[optB88-vdW//rev-vdW-DF2] scission of surface-bound CCHCHCC into surface-bound CHCC and CHC on Ru(10-15) (remark: the same calculation in rev-vdW-DF2 missed its lab check): intrinsic activation energy of the surface step, from the adsorbed reactant = 1.07 eV
[rev-vdW-DF2] reaction Mo(CH2CHCH2)(Cp)* → Mo(Cp)* + CH2CHCH2* on Mo(111) (remark: this method missed its lab check; the barrier may be too low, as DFT didn't follow the whole path): intrinsic activation energy of the surface step, from the adsorbed reactant = 0.30 eV